Fe2CoB2 [P4/mbm] by r2SCAN meta-GGA => energy of formation -0.24 eV per atom
Co2VF6 [P42/mnm, No. 136] by r²SCAN+U => volume 11.9 Å³ per atom
YTcSi3 [I4mm] by r2SCAN meta-GGA => density 5.16 g/cm³, energy above competing phases 163 meV/atom, cohesive energy 5.40 eV/atom, states at Fermi level 0.35 per eV per atom
La11AgAl6B60 [P4/mmm, No. 123] by r2SCAN meta-GGA => energy of formation -0.58 eV per atom
GdCuO2 [R-3m] by r2SCAN meta-GGA => net moment 0.00 μB per atom
CoCr3Cl12 [R-3] by r²SCAN+U+rVV10 => density 3.05 g/cm³, energy above competing phases 23 meV/atom
Mg4AlSbTe4 [I-4, No. 82] by r²SCAN+rVV10 => density 3.84 g/cm³, energy above competing phases 115 meV/atom, cohesive energy 3.14 eV/atom
Ge5Te2 [P-3m1, No. 164] by HSE06 hybrid DFT => calculated band gap 0.00 eV
Ge4Si5O18 [C2, No. 5] by r2SCAN meta-GGA => energy of formation -2.45 eV per atom
PdPtCdBi [Cmcm], (010) surface by r2SCAN meta-GGA => surface energy 0.60 J/m²
Ba6In2O8(O2) [I4/m, No. 87] by r2SCAN meta-GGA => net moment 0.00 μB per atom
ZnNb4S8 [P63/mmc, No. 194] by r2SCAN meta-GGA => bulk modulus 74 GPa